According to rev-vdW-DF2, incoming O atom adsorbed on Ir(111) with 9.7 O per nm² already on the surface (surface cell area 1.03 nm²) (remark: the search may have missed a lower arrangement of the layer) has a shortest bond from adsorbate O to surface Ir of 2.02 Å.